First-principles data

cubic NbCoSi (F-43m, no. 216)
functional: HSE06
average volume per atom: 14.4 Å3/atom